Computed values

Crystal  Symmetry  System  Functional  Remark  Result
rhombohedral Ba1 Cu1  R-3m  strontium substitutional on barium, 1 in 14  r²SCAN+SOC  doubtful: it includes the strain energy of another functional's geometry  substitution energy -0.06 eV
tetragonal N7 Ti2 Zr5  I4/mmm  -  HSEsol  -  bulk modulus 288 GPa
rhombohedral Ag2 Ba1 Ga2 Mg2  R-3m  -  HISS  -  density of states within about 0.2 eV of the Fermi level 0.438 states/eV per atom
rhombohedral S2 Te5 Zn7  R3m  neutral zinc-site vacancy (site 6 of 7), 42-atom cell  r²SCAN+D3(BJ)-ATM  -  computed widest gap near the Fermi level 0.805 eV; computed gap between filled and empty levels 0.000 eV